SevenNet-0+D3(BJ) (machine-learned potential) predicts that Re2SeTe3 in P-1 (remark: without LO-TO splitting) has a highest zone-center phonon of 250 cm-1.
rVV10 predicts that PbCdBr<sub>2</sub>I<sub>2</sub> in #12 (remark: without LO-TO splitting) has a highest zone-center phonon of 129 cm-1.
PET-OMAD-S (machine-learned potential) gives LaPdZnGe<sub>2</sub> (lanthanum palladium zinc germanide) in #119 (remark: without LO-TO splitting) a highest zone-center phonon of 235 cm-1.
PET-OMat-S (machine-learned potential) predicts that MgPb<sub>2</sub>S<sub>2</sub>Se in #156 (remark: without LO-TO splitting) has a highest zone-center phonon of 265 cm-1.
SevenNet-l3i5 (machine-learned potential) predicts that BaI<sub>4</sub> (barium iodide) in #2 (remark: without LO-TO splitting) has a highest zone-center phonon of 139 cm-1.
PET-OMAD-S (machine-learned potential) gives Ga<sub>4</sub>AlSb<sub>5</sub> (gallium aluminum antimonide) in #119 (remark: without LO-TO splitting) a highest zone-center phonon of 327 cm-1.
PET-OMat-S (machine-learned potential) gives the Mo-Ru-Co compound MoRu<sub>2</sub>Co in #187 (remark: without LO-TO splitting) a highest zone-center phonon of 233 cm-1.
MACE-MPA-0 (machine-learned potential) predicts that V6Mo2Mn in C2/m (remark: without LO-TO splitting) has a highest zone-center phonon of 278 cm-1.
PET-OMat-S (machine-learned potential) predicts that the Co-Pt-Ni compound Co<sub>4</sub>PtNi<sub>4</sub> in #139 (remark: without LO-TO splitting) has a highest zone-center phonon of 286 cm-1.
DFT-PBEsol predicts that the Sc-Hf-Zn compound ScHfZn<sub>2</sub> in #123 (remark: without LO-TO splitting) has a highest zone-center phonon of 215 cm-1.
PET-OMat-S (machine-learned potential) predicts that the Pt-Ni-Ga compound Pt<sub>2</sub>Ni<sub>5</sub>Ga<sub>2</sub> in #12 (remark: without LO-TO splitting) has a highest zone-center phonon of 242 cm-1.
EAM (force field) gives the Au-Ag-Al compound AuAg<sub>4</sub>Al in #65 (remark: doubtful: it relaxed to a cell whose proportions differ from the given one's by over 8%; without LO-TO splitting) a highest zone-center phonon of 227 cm-1.
DFT-PBEsol gives Mg2Pd4AuBi in R-3m (remark: without LO-TO splitting) a highest zone-center phonon of 239 cm-1.
DFT-PBEsol predicts that NbW2Mo in Immm (remark: without LO-TO splitting) has a highest zone-center phonon of 273 cm-1.
EAM (force field) predicts that the Ta-W-Cu compound Ta<sub>5</sub>W<sub>4</sub>Cu in #123 (remark: without LO-TO splitting) has a highest zone-center phonon of 195 cm-1.
DFT-PBEsol gives the Zr-Pd-Au compound ZrPd<sub>6</sub>Au<sub>2</sub> in #12 (remark: without LO-TO splitting) a highest zone-center phonon of 195 cm-1.